Simulation summary

| Crystal | Space group | Method | Remark | E_f [eV/atom] | measured |
|---|---|---|---|---|---|
| Ga4Al2P3SbAs2 | Cm | LDA | - | -0.37 | - |
| Zn3Si2GeN6 | C2/m | LDA | doubtful: it includes the strain energy of another functional's geometry | -0.47 | - |
| WGeSi | Amm2 | r2SCAN+SOC | doubtful: it includes the strain energy of another functional's geometry | -0.05 | - |
| HfZrCN | P4/mmm | PET-MAD-S 1.6 (machine-learned potential) | - | -1.57 | - |
| ordered K0.5Li0.5TaO3 | R3 | PBE | - | -2.65 | - |
| tin dioxide (SnO2) | P3121 | PBEsol | - | -1.38 | SnO2 (tetragonal, P42/mnm): formation enthalpy -577.6 kJ/mol (298.15 K) |
| PbGeO4 | Pmn21 | r2SCAN+D3(BJ) | doubtful: it includes the strain energy of another functional's geometry | -1.35 | - |
| ScIrSi3 | I4mm | PBEsol | - | -0.68 | - |